Simulation summary

Calculations on trigonal TiTaN₂ (P-3m1, trigonal) with PET-OMat-S (machine-learned potential) yield an enthalpy of formation of -1.2 eV atom⁻¹.
With PBE+D3(BJ), we obtain for orthorhombic In₃GaP₃Sb (Pmm2, orthorhombic) (remark: doubtful: it includes the strain energy of another functional's geometry) an enthalpy of formation of -0.1 eV atom⁻¹.
Calculations on monoclinic In₂Al₄Sb₃As₃ (Cm, monoclinic) with SCAN (remark: doubtful: it includes the strain energy of another functional's geometry) yield an enthalpy of formation of -0.3 eV atom⁻¹.
With PBE, we obtain for tetragonal Pb₂ZrTaO₆ (P4/mmm, tetragonal) an enthalpy of formation of -2.4 eV atom⁻¹.
Calculations on tetragonal Cu₂Te (copper(I) telluride) (I4₁/amd, tetragonal) with PET-OMAD-S (machine-learned potential) yield an enthalpy of formation of 0.2 eV atom⁻¹. Experimentally, Cu2Te (phase not stated) has a formation enthalpy of -10 kcal/mol (298 K).
With LDA, we obtain for tetragonal PbTiO3 (P4mm) an enthalpy of formation of -2.6 eV atom⁻¹. Measurements on it find a formation enthalpy of -1195 kJ/mol (298 K).
With PBE, we obtain for tetragonal MoAl₃ (I4/mmm, tetragonal) an enthalpy of formation of -0.3 eV atom⁻¹.
Calculations on trigonal TiSi₂C₃ (P3m1, trigonal) with PBE (remark: doubtful: it includes the strain energy of another functional's geometry) yield an enthalpy of formation of 0.4 eV atom⁻¹.